Calculated properties

Task: estimate the PBEsol ΔSCF on r2SCAN geometries result for F on O's site next to Hf on Ge's site in alpha-quartz GeO2 [P3121] (charge +1, atom: O with 1 Ge at 1.74 Å and 1 Hf at 1.89 Å, 1.9 Å from the defect) (remark: such values missed their lab check).
Answer: ΔBE(O 1s) vs. defect-free bulk 0.01 eV

Task: estimate the DFT (r2SCAN) result for an In atom (bonded to 6 O; 2.48 Å from the defect) at interstitial H (charge +1; as a hydroxyl; nearest metals In at 2.5 Å, Zn at 2.6 Å, In at 2.6 Å, Zn at 2.7 Å and Zn at 2.8 Å) in amorphous In-Ga-Zn oxide (In:Ga:Zn = 2:1:3) (remark: not checked against measurements; a learned potential made the glass; without the cell's charged background, about 0.2 eV higher per unit of positive charge; with the core hole its sign may differ).
Answer: initial-state In 1s core-level binding energy shift relative to the In average in the defect-free film -0.05 eV and ΔEB(In 1s, initial state) with respect to the same site in the defect-free cell 0.13 eV

Task: estimate the PBEsol on rescaled r2SCAN geometries result for brittle cleavage parallel to the (10-10) crystallographic plane of hafnium diboride [#191] (AlB2-type structure, cut between atomic planes 0.91 Å apart, with Hf outermost on one side and B on the other) (remark: not checked against measurements; may be of another magnetic state).
Answer: relaxed cleavage energy (sum over both faces, 1×1 cell) 8.90 J/m2, ideal work of separation W_sep to create two unrelaxed surfaces 9.90 J/m2 and rigid-block cohesive strength estimated at the separation of maximum traction in r2SCAN 60.7 GPa

Task: estimate the RPBE result for Ge at the coincidence-lattice interface between Cu(111) and Si-terminated 3C-SiC(111) (one solute atom per 0.72 nm², matched at 13:9 surface cells, rotated by 13.9°, SiC strained by -1.4% and -1.4%) (remark: the same calculation in r2SCAN missed its lab check; an idealized interface, with no sites tried inside the SiC; the conductor would break within itself first).
Answer: Rice-Wang ΔW_sep per solute, solute retained on the cleaved Cu surface (< 0 embrittling) -0.24 eV

Q: What does DD-PBE0 on HSE06 geometries give for the P-Mg pair (PSi–MgSi) in 4H-silicon carbide (4H polytype, charge +1, spin 1, on the quasi-cubic site of Si and the quasi-cubic site of Si, about C1 symmetry, nucleus: P with 4 C at 1.75 to 1.83 Å, part of the defect, 3.79 Å from the atom with the most spin) (remark: the isotropic part lacks core polarization)?
A: The ³¹P Fermi contact hyperfine constant is -3.78 MHz and the dipolar ³¹P hyperfine coupling T (A∥ = A_iso + 2T) is 0.40 MHz.

Q: What does r2SCAN+rVV10 give for the band of the bend of OH bonded to two Sr (mixed with the Ti-O stretch of OH bonded to two Sr and Ti; skeletal bend at OH bonded to two Sr and Ti; 5 modes per cell) on hydroxylated tetragonal SrTiO3(001), SrO-ended, with 3.3 OH that bridge two Sr and 3.3 lattice OH per nm² (1.2 nm² cell) (remark: such values missed their lab check in r2SCAN+rVV10; the real surface's full reconstruction is left out)?
A: The min. harmonic freq. in the band is 452 1/cm and the harmonic wave number of the uppermost mode in the band is 482 1/cm.

Q: What does DFT (r2SCAN) give for a suspended (100)-oriented film, 1.83 nm in thickness, of Al2Sc [#227] (19 atomic layers, both faces Al-terminated, 300 K, current along the more conductive in-plane <110> axis) (remark: not checked against measurements)?
A: The ballistic conductance per unit width at E − EF = -0.2 eV is 9.52 G₀/nm, the ballistic conductance per unit width at E − EF = -0.1 eV is 9.06 G₀/nm, the ballistic conductance per unit width at E − EF = +0.1 eV is 7.82 G₀/nm and the ballistic conductance per unit width at E − EF = +0.2 eV is 7.78 G₀/nm.

Task: estimate the r2SCAN on r2SCAN+rVV10 geometries result for intact adsorbed Sn(NMe2)4 on bare Cu(111) (coverage 0.67 per nm²) (remark: partly dissociated, with a bond stretched by over 18%; at best metastable, as a reacted form is lower).
Answer: surface work function in the presence of the adsorbate 4.23 eV

Q: What does r2SCAN+rVV10 give for the band of the symmetric N-C stretch of CH3 bonded to N (mixed with the rock of CH3 bonded to N; Si-N stretch of N bonded to two C and Si; one mode per cell) at the reacting site after the step SiMe3(NMe2) → SiMe3* + NMe2* on bare α-quartz SiO2(0001), closed by siloxane bridges (1.4 nm² cell) (remark: such values missed their lab check in r2SCAN+rVV10; the product may have lower forms)?
A: The band position (harmonic approximation) is 1020 1/cm and the harmonic freq. (deuterated, H → D) is 853 1/cm.

Task: estimate the r2SCAN on HSE06 geometries result for Pt on the In site (PtIn) in zinc-blende indium phosphide (charge +1, spin 1, about Cs symmetry, nucleus: P with 1 Pt at 2.36 Å and 3 In at 2.60 to 2.61 Å, 2.36 Å from the atom with the most spin) (remark: the ground state is unsure).
Answer: N↑ − N↓ in the atom's Voronoi cell 0.259 electrons

Task: estimate the DFT (r2SCAN) result for an O atom (bonded to 1 In and 2 Zn; 3.82 Å from the defect) at an O vacancy (charge 0; the missing O was bonded to 4 Zn; nearest metals Zn at 1.6 Å, Zn at 1.8 Å, Zn at 1.8 Å, Zn at 2.9 Å and Zn at 3.1 Å) in amorphous indium gallium zinc oxide with an atomic ratio of In:Ga:Zn = 1:3:6 (remark: not checked against measurements; a learned potential made the glass; with the core hole its sign may differ).
Answer: initial-state O 1s core-level binding energy shift relative to the O average in the defect-free film -0.39 eV and ΔEB(O 1s, initial state) with respect to the same site in the defect-free cell -0.02 eV

Task: estimate the DFT (r2SCAN) result for a Ga atom (bonded to 5 O; 2.02 Å from the defect) at an O vacancy (charge +2; the missing O was bonded to 2 Ga and 1 Zn; nearest metals Ga at 2.0 Å, Zn at 2.2 Å, Ga at 2.2 Å, Ga at 2.9 Å and Ga at 2.9 Å) in amorphous indium gallium zinc oxide with an atomic ratio of In:Ga:Zn = 1:3:2 (remark: not checked against measurements; a learned potential made the glass; without the cell's charged background, about 0.2 eV higher per unit of positive charge; with the core hole its sign may differ).
Answer: initial-state Ga 1s core-level binding energy shift relative to the Ga average in the defect-free film 0.71 eV and ΔEB(Ga 1s, initial state) with respect to the same site in the defect-free cell 0.72 eV